Calculated properties

substrate-free film of 6 cation layers cut parallel to (100) from crystalline GeO2 of the α-PbO2 structure type (Pbcn), Miller indices referred to a 4.3 × 5.3 × 4.8 Å cell, 1 H2O adsorbed per 25 Å² surface cell on each side by one-shot HSE06 on r2SCAN+rVV10 orbitals and geometries (remark: not checked against measurements; sensitive to the arrangement of H; the k-mesh can miss a band edge) → electron affinity (EA) based on the bulk conduction band edge, averaged over the top and bottom surfaces 5.02 eV
Pbcn ZrO2 (011) slab in vacuum (8 cation layers), Miller indices referred to a 5.0 × 5.6 × 5.2 Å cell, clean surface by one-shot HSE06 on r2SCAN+rVV10 orbitals and geometries (remark: not checked against measurements; the Pbcn crystal isn't quite a minimum; it may have no barrier to the lower form; only metastable; the k-mesh can miss a band edge) → average electron affinity (EA) of the top and bottom surfaces 1.36 eV
Pca2_1 HfO2 (001) slab in vacuum (2 cation layers), c-axis polarization, 2 H2O added to each side of the slab, in-plane cell area 26 Å² by one-shot HSE06 on r2SCAN+rVV10 orbitals and geometries (remark: not checked against measurements; it may have no barrier to the lower form; sensitive to the arrangement of H; only metastable; the k-mesh can miss a band edge) → χ (bulk CBM, P⁺ surface) -0.03 eV, electron affinity from the bulk CBM at the negative polar surface 0.35 eV
6-cation-layer rutile (P42/mnm) TiO2(110) slab in vacuum, 2×1 in-plane supercell, bare slab, 2 Dy replacing Ti plus 1 O vacancy in a 38 Å² cell, dopants in the topmost cation layer by one-shot HSE06 on r2SCAN+rVV10 orbitals and geometries (remark: not checked against measurements; includes a lasting rearrangement of the host; one-shot gaps come out too wide in this compound; the k-mesh can miss a band edge; 4f levels left out) → depth of the conduction band minimum below the vacuum level of the face near the dopants 3.89 eV, electron affinity (EA) at the face farther from the dopants 4.40 eV, computed band-gap energy (counting any surface states) 3.87 eV
6-cation-layer rutile (P42/mnm) TiO2(110) slab in vacuum, 2×1 in-plane supercell, bare slab, 2 Gd replacing Ti plus 1 O vacancy in a 38 Å² cell, dopants in the topmost cation layer by one-shot HSE06 on r2SCAN+rVV10 orbitals and geometries (remark: not checked against measurements; includes a lasting rearrangement of the host; one-shot gaps come out too wide in this compound; the k-mesh can miss a band edge; 4f levels left out) → depth of the conduction band minimum below the vacuum level of the face near the dopants 3.92 eV, electron affinity (EA) at the face farther from the dopants 4.40 eV, computed band-gap energy (counting any surface states) 3.87 eV
free-standing (011) slab of monoclinic (P21/c) Hf0.5Zr0.5O2 with 8 cation layers, alternately stacked Hf and Zr planes, 2 Cl replacing one O at a coverage of 1 substitution(s) per 38 Å² cell on each face by one-shot HSE06 on r2SCAN+rVV10 orbitals and geometries (remark: not checked against measurements; the k-mesh can miss a band edge) → electron affinity E_ea of the termination with the higher vacuum energy, using the bulk conduction band edge 4.05 eV, electron affinity E_vac − E_C (bulk E_C, lower of the two faces' vacuum levels) 4.01 eV
free-standing fluorite (Fm-3m) CeO2(111) slab with 5 cation layers, 1 × (2 N replacing 3 O) per surface in a 51 Å² cell by one-shot HSE06 on r2SCAN+rVV10 orbitals and geometries (remark: not checked against measurements; one-shot gaps come out too wide in this compound; the k-mesh can miss a band edge) → average electron affinity (EA) of the top and bottom surfaces 1.77 eV, computed band-gap energy (counting any surface states) 3.90 eV
6-cation-layer rutile (P42/mnm) TiO2(110) slab in vacuum, 2×1 lateral cell (38 Å²), no adsorbates, 1 substitutional Al at Ti sites and 1 H_i, dopants in cation layer 1 from the surface by one-shot HSE06 on r2SCAN+rVV10 orbitals and geometries (remark: not checked against measurements; one-shot gaps come out too wide in this compound; the k-mesh can miss a band edge) → depth of the conduction band minimum below the vacuum level of the face near the dopants 3.48 eV, electron affinity (EA) at the face farther from the dopants 4.36 eV, computed band-gap energy (counting any surface states) 3.92 eV
free-standing 4-cation-layer (10-10) slab of hexagonal P-3m1 La2O3, Miller indices referred to a 3.9 × 3.9 × 6.1 Å cell, 2×1 surface cell, 2 HF adsorbed per 48 Å² cell on each surface by r2SCAN+rVV10 (remark: not checked against measurements; sensitive to the arrangement of H; the k-mesh can miss a band edge) → electron affinity (EA) based on the bulk conduction band edge, averaged over the top and bottom surfaces 1.75 eV
a free-standing (210) film of 4 cation layers cut from brookite (Pbca) TiO2, indexed on a 9.2 × 5.4 × 5.1 Å cell, with 4 HF taken up on each face per 73 Å² cell by r2SCAN+rVV10 (remark: not checked against measurements; sensitive to the arrangement of H; the k-mesh can miss a band edge) → electron affinity (EA) based on the bulk conduction band edge, averaged over the top and bottom surfaces 5.03 eV
6-cation-layer rutile (P42/mnm) TiO2(110) slab in vacuum, 2×1 in-plane supercell, bare slab, 2 Y replacing Ti plus 1 O vacancy in a 38 Å² cell, dopants in the topmost cation layer by one-shot HSE06 on r2SCAN+rVV10 orbitals and geometries (remark: not checked against measurements; includes a lasting rearrangement of the host; one-shot gaps come out too wide in this compound; the k-mesh can miss a band edge) → depth of the conduction band minimum below the vacuum level of the face near the dopants 3.81 eV, electron affinity (EA) at the face farther from the dopants 4.40 eV, computed band-gap energy (counting any surface states) 3.87 eV